Calculated properties

WC predicts that AlAs₄B₄Sb in Cm (under +1.5% shear between [010] and [001]) (remark: doubtful) has a mean electron effective mass of 0.45 electron masses.
PET-OMat-S (machine-learned potential) gives Cu₄Mg₄S₅Se₃ in R3m a lowest optical phonon at the zone centre (negative if imaginary) of 12.98 cm⁻¹.